We ran r2SCAN+rVV10 on the reaction imidazole → C3H3N2* + H* (by C-H scission) on clean Cu(111) (0.88 nm² supercell) and found that its Bader charge on the reacting Cu atom in the transition state is 0.15 e, its Bader charge on the reacting C atom in the transition state is 0.81 e and its Bader charge on the reacting H atom in the transition state is -0.05 e.